DFT results

Crystal; Space group; System; Functional; Remark; A_iso(¹⁸³W) [MHz]
monoclinic hafnium(IV) oxide; P2_1/c, No. 14; W-O pair (W_Hf–O_i), charge -1, spin 1/2, about C1 symmetry, nucleus: W with 8 O at 1.96 to 2.33 Å, part of the defect and with the most spin; PBEsol on HSE06 geometries; "transition-metal guests' couplings missed their lab check; much of the isotropic part may be the PAW potential's error; the PAW potential made test molecules' isotropic parts too large; the orbital term is left out, and may be large; the isotropic part lacks core polarization"; -102